{"formula": "SiGe2N4", "sg": "P21/m", "case": "+2.25% [001]/[010] shear strain", "xc": "PET-MAD-S 1.6 (machine-learned potential)", "energy relative to the unstrained cell [meV/atom]": 1.524, "shear stress [GPa]": 1.869}
{"formula": "A15 Mo3Si", "sg": "Pm-3n", "case": "+4.5% shear strain between [110] and [001]", "xc": "PET-OMAD-S (machine-learned potential)", "energy relative to the unstrained cell [meV/atom]": 10.50, "shear stress [GPa]": 5.277}
{"formula": "ScSbSeTe2", "case": "sheet, +4% biaxial strain in its plane", "xc": "DFT (LDA)", "energy relative to the unstrained cell [meV/atom]": 22.57, "mean in-plane stress, positive in tension [N/m]": 3.054}
{"formula": "SiGe7", "sg": "Amm2", "case": "ε_[010] = +2%, uniaxial", "xc": "DFT-r2SCAN", "energy relative to the unstrained cell [meV/atom]": 3.875, "uniaxial stress, positive in tension [GPa]": 2.692}
{"formula": "Bi2O3", "sg": "Fdd2", "case": "+2% equibiaxial strain in (010)", "xc": "DFT-PBEsol", "energy relative to the unstrained cell [meV/atom]": 3.624, "mean in-plane stress, positive in tension [GPa]": 1.859}
{"formula": "Co3Ir3MoTa", "sg": "Amm2", "case": "-1.5% equibiaxial strain in (010)", "xc": "MACE-MPA-0 (machine-learned potential)", "energy relative to the unstrained cell [meV/atom]": 10.09, "mean in-plane stress, positive in tension [GPa]": -8.078}
{"formula": "MnFeNi", "sg": "Imm2", "case": "-2.4% biaxial strain in the (001) plane", "xc": "MEAM (force field)", "energy relative to the unstrained cell [meV/atom]": 10.88, "mean in-plane stress, positive in tension [GPa]": -6.219}
{"formula": "NbTaLi2O6", "sg": "R-3", "case": "+3.38% [11-20]/[1-100] shear strain", "xc": "DFT-PBE", "energy relative to the unstrained cell [meV/atom]": 4.147, "shear stress [GPa]": 3.613}
{"formula": "Sn9Si3O16", "sg": "C222", "case": "+1.5% biaxial strain in the (001) plane", "xc": "DFT-r2SCAN", "energy relative to the unstrained cell [meV/atom]": 3.968, "mean in-plane stress, positive in tension [GPa]": 2.693}
{"formula": "MoNbN2", "sg": "Imm2", "case": "+3% equibiaxial strain in (001)", "xc": "MACE-MPA-0 (machine-learned potential)", "energy relative to the unstrained cell [meV/atom]": 37.28, "mean in-plane stress, positive in tension [GPa]": 18.18}
{"formula": "orthorhombic tridymite (SiO2)", "sg": "C2221", "case": "ε_[100] = +1.5%, uniaxial", "xc": "Tersoff (force field)", "energy relative to the unstrained cell [meV/atom]": 0.806, "uniaxial stress, positive in tension [GPa]": 1.085}
{"formula": "layered NiLiO2", "sg": "R-3m", "case": "+2.4% equibiaxial strain in (0001)", "xc": "SevenNet-0 (machine-learned potential)", "energy relative to the unstrained cell [meV/atom]": 7.202, "mean in-plane stress, positive in tension [GPa]": 5.521}
{"formula": "GeBi2Te4", "sg": "R-3m", "case": "+1% biaxial strain in the (0001) plane", "xc": "GFN1-xTB (tight binding)", "energy relative to the unstrained cell [meV/atom]": 1.059, "mean in-plane stress, positive in tension [GPa]": 0.610}
{"formula": "TiSi2O6", "sg": "C222", "case": "-2.4% uniaxial strain along [010], other dimensions held", "xc": "PET-OMat-S (machine-learned potential)", "energy relative to the unstrained cell [meV/atom]": 4.011, "uniaxial stress, positive in tension [GPa]": -3.294}
{"formula": "Ir5Ru3", "sg": "Amm2", "case": "-1.2% equibiaxial strain in (001)", "xc": "DFT-PBEsol", "energy relative to the unstrained cell [meV/atom]": 9.585, "mean in-plane stress, positive in tension [GPa]": -9.448}
{"formula": "TlI", "case": "freestanding sheet, in-plane strain: +4.5%, biaxial", "xc": "SCAN", "energy relative to the unstrained cell [meV/atom]": 20.54, "mean in-plane stress, positive in tension [N/m]": 1.022}